| compound | symmetry | theory | result |
|---|---|---|---|
| orthorhombic Y6CuAu5 | Cmmm | r2SCAN | average Y Bader charge 1.70 e; average Cu Bader charge -1.21 e; average Au Bader charge -1.80 e |
| CsBe2TiF8 | P-1 | r2SCAN+U | average Cs Bader charge 0.95 e; average Be Bader charge 1.78 e; average Ti Bader charge 2.25 e; average F Bader charge -0.85 e |
| Y5Au2Te2 | Cmce | r2SCAN+rVV10 | average Y Bader charge 1.65 e; average Au Bader charge -2.55 e; average Te Bader charge -1.58 e |
| tetragonal Sr2ZnSbO6 | I4/m | r2SCAN | average Sr Bader charge 1.64 e; average Zn Bader charge 1.48 e; average Sb Bader charge 3.03 e; average O Bader charge -1.30 e |
| hexagonal Zr6CuSn2 | P-62m | r2SCAN | average Zr Bader charge 0.95 e; average Cu Bader charge -2.06 e; average Sn Bader charge -1.83 e |
| triclinic Y4MgMn3O12 | P-1 | r2SCAN+U | average Y Bader charge 2.24 e; average Mg Bader charge 1.75 e; average Mn Bader charge 1.87 e; average O Bader charge -1.36 e |
| cubic V6SnSb | Pm-3 | r2SCAN | average V Bader charge 0.43 e; average Sn Bader charge -1.21 e; average Sb Bader charge -1.36 e |
| K2LiVO4 | C2/m | r2SCAN | average K Bader charge 0.85 e; average Li Bader charge 0.90 e; average V Bader charge 2.21 e; average O Bader charge -1.20 e |
| Ti3BO | Cmcm | r2SCAN | average Ti Bader charge 1.18 e; average B Bader charge -2.06 e; average O Bader charge -1.47 e |
| BaCaF | P4/nmm | r2SCAN+rVV10 | average Ba Bader charge 0.25 e; average Ca Bader charge 0.74 e; average F Bader charge -0.92 e |
| Y7CuS5 | Cmcm | r2SCAN | average Y Bader charge 1.57 e; average Cu Bader charge -2.39 e; average S Bader charge -1.72 e |
| tetragonal CaIr2AlSi | P4/nmm | r2SCAN | average Ca Bader charge 1.43 e; average Ir Bader charge -2.28 e; average Al Bader charge 1.93 e; average Si Bader charge 1.21 e |
| orthorhombic YRhC2 | Amm2 | r2SCAN | average Y Bader charge 1.91 e; average Rh Bader charge -0.27 e; average C Bader charge -0.82 e |
| orthorhombic Y2PtCuGa4 | Amm2 | r2SCAN | average Y Bader charge 1.66 e; average Pt Bader charge -1.66 e; average Cu Bader charge -0.69 e; average Ga Bader charge -0.24 e |
| orthorhombic CuVS3 | Pnma | r2SCAN | average Cu Bader charge 0.56 e; average V Bader charge 1.62 e; average S Bader charge -0.73 e |
| Ca2MgIr4Sn3 | P-4m2 | r2SCAN | average Ca Bader charge 1.46 e; average Mg Bader charge 1.57 e; average Ir Bader charge -1.44 e; average Sn Bader charge 0.43 e |